hybrid DFT (HSE06) run on tetragonal Cs2NaInBr5Cl in I4mm (remark: doubtful: it includes the strain energy of another functional's geometry) finished: energy of mixing from Cs2NaInCl6 and Cs2NaInBr6 in the Fm-3m structure = 2.041 meV/atom